Simulation summary

Within revTPSS, a neutral Te vacancy (site 1 of 4) in a sheet of Sb4SSeTe4 (20-atom cell) (remark: doubtful) is found to have an ionization energy of 4.47 eV.
Within GGA-PBEsol, the BiMnS₂Cl(010) surface (space group Pnma) (7.7 Å thin film) (remark: not the ground state) is found to have an ionization energy of 4.98 eV.
Within GGA-PBEsol, the CrHf₂N₃(001) surface (space group Immm) (9.2 Å thin film) is found to have a surface energy σ of 2.95 J m⁻².
A neutral nickel vacancy (V_{Ni}) (site 4 of 4) in Ni₈Zr₃Mg (space group Cm) (simulation box of 36 atoms) was studied in r²SCAN (remark: doubtful: the result may have an error that comes from the set-up or the analysis), where its average nearest-neighbor outward relaxation at the defect site equals -0.040 Å.
Within PBEsol+DMFT, molybdenum incorporated on the iron sublattice (Mo_{Fe}) (next to 4 Fe and 4 Si) in gupeiite (Fe₃Si) (with 8.33% molybdenum) is found to have a maximum long-time d-shell magnetic moment in the paramagnetic phase of 2.184 Bohr magnetons and a largest instantaneous d-shell moment m_inst of 2.497 Bohr magnetons.
Within PET-MAD-S 1.6+D3(BJ) (machine-learned potential), a neutral In vacancy (5-fold site) in In2Ga2S3Se3 (space group Cm) (30-atom cell, from the pure elements) is found to have a ΔE_f of 2.76 eV.
Within vdW-DF3-opt2, a neutral Re-on-Si antisite (6-fold site) in TaReSi (space group P31m) (27-atom cell, from the pure elements) is found to have a ΔE_f of 2.67 eV.
Within optB88-vdW, a neutral magnesium-on-ruthenium antisite (Mg_{Ru}) in Ga₂Ru₃Mg₃B (space group P-62m) (27-atom cell, μ_i = μ_i(pure element)) (remark: doubtful: it includes the strain energy of another functional's geometry) is found to have a ΔE_f of 0.65 eV.